{"compound": "amorphous SiO2 with 4.1 OH/nm²", "system": "band of the Si-O stretch of O bonded to Hf and Si (mixed with the antisymmetric Hf-O stretch of O bonded to Hf and Si; the lower in wavenumber of 2 such; one mode per cell) at the reacting site before the step (O)2HfCl2* + H2O → (O)2HfCl(OH)* + HCl (earlier: HfCl4 binds at O-H and loses Cl as HCl, then the grafted group loses Cl as HCl to another O-H), 1.5 nm² cell", "method": "r²SCAN+rVV10", "remark": "such values missed their lab check in r2SCAN+rVV10; one small patch, and a learned potential made the glass", "harmonic frequency ω [cm^-1]": 1012, "harmonic wavenumber ν̃ of the deuterated analogue (D instead of H) [cm^-1]": 1015}
{"compound": "m-hafnium oxide", "system": "Sr–Li defect pair (Sr_Hf–Li_i), charge 0, spin 1/2, about C1 symmetry, nucleus: O with 1 O at 2.11 Å and 4 Hf at 2.17 to 2.70 Å, with the most spin", "method": "r²SCAN on HSE06 geometries", "remark": "this charge is never the stable one", "¹⁷O quadrupole coupling constant [MHz]": -7.82, "net spin within the atom's Voronoi cell [electrons]": 0.517}